Q: What does DFT-LDA give for a Ti atom occupying an Y lattice site (next to 12 Si) in hexagonal Y$_2$PtSi$_3$ (P6/mmm, #191) (1 out of 8)?
A: The density of states within about 0.4 eV of the Fermi energy is 0.361 states/eV per atom.

Task: estimate the HSE06 hybrid DFT result for a neutral missing Sn atom in cubic Sc$_6$Sn$_2$O (Fm$\bar{3}$m, #225) (simulation box of 36 atoms).
Answer: density of states within about 0.4 eV of the Fermi energy 0.893 states/eV per atom

Task: estimate the r2SCAN meta-GGA result for a Co atom occupying an As lattice site in tetragonal Rh$_2$Ni$_2$AsP (P4mm, #99) (1 out of 4).
Answer: density of states within about 0.4 eV of the Fermi energy 0.475 states/eV per atom, spin polarization near E$_F$ -29.41 %, cell spin magnetic moment 4.359 μB and largest single-site spin moment (m$_{max}$) 2.402 μB

Q: What does DFT (PBEsol) give for a neutral Al-on-Ru antisite (next to 8 Al) in tetragonal TiRu$_3$Al$_2$ (P4/mmm, #123) (simulation box of 24 atoms)?
A: The density of states within about 0.4 eV of the Fermi energy is 0.441 states/eV per atom.

Task: estimate the HISS result for tetragonal Ti$_2$MoPd (P4/mmm, #123).
Answer: density of states within about 0.4 eV of the Fermi energy 0.455 states/eV per atom

Q: What does r²SCAN+rVV10 give for a neutral Co-on-Zr antisite in ZrCo3Si2 (P6/mmm) (36-atom cell)?
A: The density of states within about 0.4 eV of the Fermi energy is 0.590 states/eV per atom, the spin polarization near E$_F$ is -11.32 %, the cell spin magnetic moment is 2.325 μB and the largest single-site spin moment (m$_{max}$) is 1.905 μB.

Q: What does r²SCAN+rVV10 give for LaLuCr2CSi2 (Cmcm)?
A: The density of states within about 0.4 eV of the Fermi energy is 0.688 states/eV per atom and the mixing enthalpy with respect to I4/mmm La$_2$Cr$_2$CSi$_2$ and I4/mmm Lu$_2$Cr$_2$CSi$_2$ is 29.76 meV atom⁻¹.

Task: estimate the r2SCAN meta-GGA result for an Al atom occupying a Pd lattice site (4-fold site) in hexagonal Pd$_2$Ge (dopant: Al, 16.7%).
Answer: density of states within about 0.4 eV of the Fermi energy 0.405 states/eV per atom

Q: What does MS-PBEl give for tetragonal VPd$_{14}$Al (P4/mmm, #123)?
A: The density of states within about 0.4 eV of the Fermi energy is 1.089 states/eV per atom.

Q: What does r²SCAN+SOC give for a neutral Cu vacancy (site 2 of 2) in La2Cu3Ge (Fmmm) (36-atom cell)?
A: The density of states within about 0.4 eV of the Fermi energy is 0.629 states/eV per atom.

Task: estimate the DFT-LDA result for monoclinic Sc$_6$P$_2$As$_3$Sb (C2/m, #12).
Answer: density of states within about 0.4 eV of the Fermi energy 0.170 states/eV per atom

Q: What does r2SCAN meta-GGA give for an Al atom occupying a Si lattice site (site 1 of 2) in orthorhombic Sn$_3$Ge$_2$Si (Pmm2, #25) (1 out of 4)?
A: The density of states within about 0.4 eV of the Fermi energy is 0.172 states/eV per atom.

Task: estimate the r²SCAN+rVV10 result for an I atom occupying a Te lattice site (next to 3 Mo) in trigonal MoVS$_3$Te (P3m1, #156) (dopant: I, 25%).
Answer: density of states within about 0.4 eV of the Fermi energy 0.304 states/eV per atom, spin polarization near E$_F$ -11.38 %, cell spin magnetic moment 3.759 μB and largest single-site spin moment (m$_{max}$) 1.180 μB

Task: estimate the r2SCAN meta-GGA result for a neutral C vacancy (next to 2 Ta and 4 Zr) in Zr2Ta2WC5 (C2/m) (30-atom cell).
Answer: density of states within about 0.4 eV of the Fermi energy 0.305 states/eV per atom

Task: estimate the DFT (PBEsol) result for an Au atom occupying a Pd lattice site (14-fold site) in trigonal Mg$_2$Pd$_4$In$_3$ (P$\bar{3}$m1, #164) (1 out of 16).
Answer: density of states within about 0.4 eV of the Fermi energy 0.341 states/eV per atom

Task: estimate the HSE12 result for a neutral Se-on-S antisite (site 3 of 3) in MoVS3Se (Pmm2) (24-atom cell) (remark: doubtful: the cells may be in different spin or electronic states, so their differences needn't come from the stated change).
Answer: density of states within about 0.4 eV of the Fermi energy 0.242 states/eV per atom

Task: estimate the r2SCAN meta-GGA result for a Sn atom occupying a Zr lattice site in hexagonal Zr$_2$S (P6$_3$/mmc, #194) (1 out of 16).
Answer: density of states within about 0.4 eV of the Fermi energy 0.473 states/eV per atom

Q: What does v2-sregTM give for neutral Ar at an interstitial site in cubic AuSb (Fm$\bar{3}$m, #225) (simulation box of 32 atoms) (remark: doubtful: the cells may differ in a second way, such as a distortion that only some of them made, so their differences needn't come from the stated change)?
A: The density of states within about 0.4 eV of the Fermi energy is 0.378 states/eV per atom.

Task: estimate the vdW-DF-cx result for tetragonal Ca$_2$ZnNAs (P4/mmm, #123).
Answer: density of states within about 0.4 eV of the Fermi energy 0.116 states/eV per atom

Q: What does HSE06 hybrid DFT give for trigonal Sc$_3$IrGa$_5$ (P31m, #157)?
A: The density of states within about 0.4 eV of the Fermi energy is 0.259 states/eV per atom.

Q: What does r²SCAN+SOC give for monoclinic PtCu$_2$Al (C2/m, #12)?
A: The density of states within about 0.4 eV of the Fermi energy is 0.297 states/eV per atom.

Task: estimate the HSE06 hybrid DFT result for an Ir atom occupying a Pt lattice site in C15 EuPt$_2$ (1 out of 16) (remark: doubtful).
Answer: density of states within about 0.4 eV of the Fermi energy 0.473 states/eV per atom

Task: estimate the rev-vdW-DF2 result for Pt3TeSSe4 (P3).
Answer: density of states within about 0.4 eV of the Fermi energy 0.312 states/eV per atom

Q: What does SCAN+rVV10 give for a Ni atom occupying a Zn lattice site (next to 4 Ge and 8 Pt) in tetragonal MgPt$_4$Zn$_2$Ge (P4/mmm, #123) (dopant: Ni, 12.5%)?
A: The density of states within about 0.4 eV of the Fermi energy is 0.260 states/eV per atom.